First-principles data

1. InGaZnO4 (amorphous, quench rate = 270 K/ps), O atom (bonded to 1 Ga and 2 Zn; 3.54 Å from the defect) at interstitial H (charge -1; as a hydroxyl; nearest metals Zn at 2.4 Å, Zn at 2.4 Å, In at 2.5 Å, Ga at 2.6 Å and In at 2.6 Å): r²SCAN (remark: not checked against measurements; a learned potential made the glass; metals trap two of the electrons, and in HSE06 such forms are almost never as stable as charge +1; without the cell's charged background, about 0.2 eV higher per unit of positive charge; with the core hole its sign may differ) initial-state O 1s binding-energy shift (relative to its element's mean in the defect-free film) -0.27 eV, initial-state O 1s binding-energy shift (relative to the same atom without the defect) -0.17 eV